DFT results

crystal	symmetry	theory	computed band gap [eV]
RbBi2F7	Cmm2	hybrid DFT (HSE06)	5.49